Calculated properties

[PBEsol+D3(BJ)] AgLaAsF, slab model of the (100) surface, ~8 Å thick, indexed on the ordered crystal's axes, outermost F replaced by Br: work function φ = 4.26 eV
[DFT (r2SCAN)] hexagonal Zn6TiSc2(10-10) surface (P6/mmm, no. 191), slab thickness = 12.8 Å: work function φ = 4.32 eV
[DFT (r2SCAN)] tetragonal GaCo3(100) surface (I4/mmm, no. 139), slab thickness = 5.4 Å: work function φ = 4.33 eV
[TASK] IrN2 (P21/c), (001) surface, 9.3 Å film: work function φ = 4.79 eV